Calculated properties

We ran ωB97M-V/SMD//B3LYP-D4 on the aqueous cleavage of the Ga-O bond of [Ga(OH)3-OSi(OH)3]⁻ (a cluster model of a silicate of Ga) by HF2⁻ (3 further explicit waters, etchant at 1 mol/L, a path on which the metal first binds the new group) (remark: this method missed its lab check; continuum solvation is poor at so high a charge; includes the metal's uptake of water; the metal may hold too few waters; forms with a further bridge, which can be much lower, were left out) and found that its ΔG(separated reactants → Ga-O cleavage TS3) at 25 °C is 26.9 kJ/mol.
When the attack of the HO2⁻ anion on the Si-N bond of the silicon nitride model cluster Si(NHSiH3)2(OH)-NHSiH3 in aqueous solution, cleaving it with the O-O bond of the anion preserved (3 further explicit waters, etchant at 1 mol/L, associative path) is calculated with PBE0-D3(BJ)/SMD//B3LYP-D4 (remark: this method missed its lab check; in ωB97M-V/SMD it lies below a neighboring minimum, so is no barrier from that side), the ΔG(separated reactants → Si-N cleavage TS3) at 25 °C is 34.3 kJ/mol.
We ran PBE0-D3(BJ)/SMD//B3LYP-D4 on the wet-etch step in which aqueous OH⁻ breaks the Si-H bond in silicon native oxide (modeled as the cluster Si(OSiH3)3-H) (3 further explicit waters, etchant at 1 mol/L, associative path) (remark: this method missed its lab check; in ωB97M-V/SMD it lies below a neighboring minimum, so is no barrier from that side) and found that its relative Gibbs energy of the third transition state (hydrogen transfer, 25 °C, separated reactants = 0) is 13.3 kJ/mol.
When the aqueous cleavage of the Si-Si bond of SiF-Si at a corner of a ten-atom cage cut from silicon and capped with H, as on a (111) face (a cluster model of silicon) by acid hydrolysis with H3O⁺ (3 further explicit waters, etchant at 1 mol/L, associative path) is calculated with LC-ωPBE-D3(BJ)/SMD//B3LYP-D4 (remark: this method missed its lab check; in ωB97M-V/SMD it lies below a neighboring minimum, so is no barrier from that side; probably too high, as the hydronium must stay beside the bond), the Gibbs free energy change at 25 °C from the separated reactants to the third transition state (2 H transfers) is 178.1 kJ/mol.
When Si-C oxidation in Si(OH)F2-CH2SiH3 (SiC or SiCO cluster model) by peroxyethanoic acid, aqueous (3 further explicit waters, etchant at 1 mol/L, multistep oxidation) is calculated with ωB97M-V/SMD//B3LYP-D4 (remark: this method missed its lab check; probably too high, as this functional overestimates saddles with a long O-O bond), the Gibbs energy of the third transition state relative to the separated reactants (C-O forms, Si-C breaks and O-O breaks, 25 °C) is 123.6 kJ/mol.
We ran PBE0-D3(BJ)/SMD//B3LYP-D4 on HBr-mediated Ga–Sb bond scission in the GaSb model cluster GaCl2(H2O)-SbH2 in water (3 further explicit waters, etchant at 1 mol/L, its parts already together, a path on which the metal first binds the new group) (remark: this method missed its lab check; in ωB97M-V/SMD it lies below a neighboring minimum, so is no barrier from that side; the vibrations don't confirm a saddle; includes the metal's uptake of water; the metal may hold too few waters) and found that its ΔG(separated reactants → Ga-Sb cleavage TS3) at 25 °C is 52.9 kJ/mol.
When F⁻-induced Ge–O bond scission in the GeO2 model cluster Ge(OGeH3)2(OH)-OGeH3 in water (3 further explicit waters, etchant at 1 mol/L, associative path) is calculated with ωB97M-V/SMD//B3LYP-D4 (remark: this method missed its lab check; in ωB97M-V/SMD it lies below a neighboring minimum, so is no barrier from that side), the ΔG(separated reactants → Ge-O cleavage TS3) at 25 °C is 66.7 kJ/mol.
When Si–O bond cleavage in water of the SiON model cluster Si(NH2)3–OSiH3 by HF with added H3PO4 (3 further explicit waters, etchant at 1 mol/L, its parts already together, associative path) is calculated with LC-ωPBE-D3(BJ)/SMD//B3LYP-D4 (remark: this method missed its lab check; in ωB97M-V/SMD it lies below a neighboring minimum, so is no barrier from that side), the relative Gibbs energy of the third transition state (hydrogen transfer, 25 °C, separated reactants = 0) is -68.4 kJ/mol.
We ran PBE0-D3(BJ)/SMD//B3LYP-D4 on B–N bond cleavage in B(NH2)2–NHB(NH2)2 (cluster model of BN) by aqueous HF with H3O⁺ (3 further explicit waters, etchant at 1 mol/L, its parts already together, associative path) (remark: this method missed its lab check; in ωB97M-V/SMD it lies below a neighboring minimum, so is no barrier from that side) and found that its relative Gibbs energy of the third transition state (hydrogen transfer, 25 °C, separated reactants = 0) is -63.9 kJ/mol and its ΔG(isolated reactants → H-transfer TS4) at 25 °C is -66.0 kJ/mol.
When the reaction of H3PO4 with SiF-O in water that breaks its Si-O bond at a corner of the prism Si6O9, on the edge between the two triangles, with H at the other corners (cluster model of SiO2) (3 further explicit waters, etchant at 1 mol/L, associative path) is calculated with LC-ωPBE-D3(BJ)/SMD//B3LYP-D4 (remark: this method missed its lab check; in ωB97M-V/SMD it lies below a neighboring minimum, so is no barrier from that side), the relative Gibbs energy of the third transition state (hydrogen transfer, 25 °C, separated reactants = 0) is 56.4 kJ/mol.
We ran DLPNO-CCSD(T)/CBS//B3LYP-D4 plus ωB97M-V/SMD solvation on SiF3–OSiH3 + H3O⁺(aq) (Si–O acid hydrolysis, SiO2 cluster model) (1 further explicit water, etchant at 1 mol/L, associative path) (remark: this method missed its lab check; in ωB97M-V/SMD it lies below a neighboring minimum, so is no barrier from that side; with so few waters the separated reactants lie too high, so the etchant seems too reactive) and found that its ΔG(separated reactants → Si-O cleavage TS3) at 25 °C is 80.7 kJ/mol.
We ran r2SCAN-D4/SMD//B3LYP-D4 on the breaking by F⁻ in the presence of NH4⁺, in water, of the Si-Si bond of an edge SiF2-Si on a ten-atom silicon cage capped with H (a (100)-face cluster model of silicon) (3 further explicit waters, etchant at 1 mol/L, its parts already together, associative path) (remark: this method missed its lab check; in ωB97M-V/SMD it lies below a neighboring minimum, so is no barrier from that side) and found that its free-energy change at 25 °C on going from the isolated reactants to the third transition state (formation of the Si-O bond) is 39.4 kJ/mol.
When HCl-mediated Ga–Sb bond scission in the GaSb model cluster GaCl2(H2O)-SbH2 in water (3 further explicit waters, etchant at 1 mol/L, its parts already together, a path on which the metal first binds the new group) is calculated with PBE0-D3(BJ)/SMD//B3LYP-D4 (remark: this method missed its lab check; the vibrations don't confirm a saddle; includes the metal's uptake of water; the metal may hold too few waters), the ΔG(separated reactants → Ga-Sb cleavage TS3) at 25 °C is 48.4 kJ/mol.
When Si-Si bond cleavage by aqueous HF in the Si(OH)3-Si(SiH3)2GeH3 cluster model of SiGe (3 further explicit waters, etchant at 1 mol/L, associative path) is calculated with ωB97M-V/C-PCM//B3LYP-D4 (remark: this method missed its lab check; in ωB97M-V/SMD it lies below a neighboring minimum, so is no barrier from that side), the relative Gibbs energy of the third transition state (hydrogen transfer, 25 °C, separated reactants = 0) is 34.0 kJ/mol.
We ran LC-ωPBE-D3(BJ)/SMD//B3LYP-D4 on the aqueous cleavage of the Si-Ge bond of Si(OH)2F-GeH3 (a cluster model of SiGe) by HF (3 further explicit waters, etchant at 1 mol/L, associative path) (remark: this method missed its lab check; in ωB97M-V/SMD it lies below a neighboring minimum, so is no barrier from that side) and found that its Gibbs free energy change at 25 °C from the separated reactants to the third transition state (2 H transfers) is 60.5 kJ/mol.
When the aqueous cleavage of the Ge-Ge bond of Ge(OH)3-GeH3 (a cluster model of germanium) by HF with H3O⁺ (3 further explicit waters, etchant at 1 mol/L, its parts already together, associative path) is calculated with PBE0-D3(BJ)/SMD//B3LYP-D4 (remark: this method missed its lab check; in ωB97M-V/SMD it lies below a neighboring minimum, so is no barrier from that side), the relative Gibbs energy of the third transition state (hydrogen transfer, 25 °C, separated reactants = 0) is 164.1 kJ/mol.
We ran ωB97M-V/SMD//B3LYP-D4 on aqueous-phase scission of the zirconium–oxygen bond in ZrF3-OZr(OH)3 (a molecular model for ZrO2) by H2O2 (whose oxygen–oxygen bond stays intact) (3 further explicit waters, etchant at 1 mol/L, a path on which the metal first binds the new group) (remark: this method missed its lab check; in ωB97M-V/SMD it lies below a neighboring minimum, so is no barrier from that side; includes the metal's uptake of water; the metal may hold too few waters; forms with a further bridge, which can be much lower, were left out) and found that its relative Gibbs energy of the third transition state (hydrogen transfer, 25 °C, separated reactants = 0) is -113.7 kJ/mol.
We ran r2SCAN-D4/SMD//B3LYP-D4 on Si–N bond cleavage in SiF3-N(CH3)SiH3 (a cluster model of SiCN) by HF together with H3O⁺ in aqueous solution (3 further explicit waters, etchant at 1 mol/L, its parts already together, associative path) (remark: this method missed its lab check; no saddle was found, so a constrained structure stands in for it) and found that its ΔG(separated reactants → Si-N cleavage TS3) at 25 °C is 7.7 kJ/mol.
We ran PBE0-D3(BJ)/SMD//B3LYP-D4 on aqueous H2PO4⁻ cleavage of the Si-O bond of Si(OH)2-O in a Si(OH)2O(SiH2O)3 ring cluster for SiO2 (3 further explicit waters, etchant at 1 mol/L, associative path) (remark: this method missed its lab check; in ωB97M-V/SMD it lies below a neighboring minimum, so is no barrier from that side) and found that its ΔG(separated reactants → Si-O cleavage TS3) at 25 °C is 68.7 kJ/mol.
We ran ωB97M-V/C-PCM//B3LYP-D4 on Si–Ge bond cleavage in SiH2(GeH3)-GeH3 (a cluster model of SiGe) by HF together with H3O⁺ in aqueous solution (3 further explicit waters, etchant at 1 mol/L, its parts already together, associative path) (remark: this method missed its lab check; in ωB97M-V/SMD it lies below a neighboring minimum, so is no barrier from that side) and found that its Gibbs free energy change at 25 °C from the separated reactants to the third transition state (2 H transfers) is 145.3 kJ/mol.